Simulation summary

GW (G0W0 from r2SCAN) predicts that CuMg2InS4 in I-42m has a calculated direct band gap of 2.58 eV, a calculated E_g (with SOC) of 2.55 eV and a calculated smallest direct gap including spin–orbit coupling (SOC) of 2.55 eV. r2SCAN with HSE06 band edges predicts that Mg_V in CuMgVO4 in Cmcm (defect formation energy minimized over growth conditions) has a defect formation energy of the -3 charge state for E_F at the valence band edge of 8.41 eV.